First-principles data

r²SCAN predicts that Bi1 Mg1 Sb1 Sr2 (Cmc2₁) has an index of refraction for a-polarized light of 3.029, a n (E ∥ b) of 2.966 and a refractive index for light polarized along the c axis of 3.000.
r²SCAN predicts that O2 Rb2 Sn1 (P2₁2₁2₁) has an index of refraction for a-polarized light of 1.887, a n (E ∥ b) of 1.895 and a refractive index for light polarized along the c axis of 1.862.
r²SCAN predicts that Ba1 Ge2 Hf1 O7 (C2) has a refractive index n for polarisation along θ = 28° from z, φ = 180° from x of 1.839, a n (E ∥ b) of 1.861 and a refractive index n for polarisation along θ = 62° from z, φ = 0° from x of 1.896.
r²SCAN predicts that CBTSe (Ama2) has an index of refraction for a-polarized light of 2.974, a n (E ∥ b) of 2.761 and a refractive index for light polarized along the c axis of 3.080.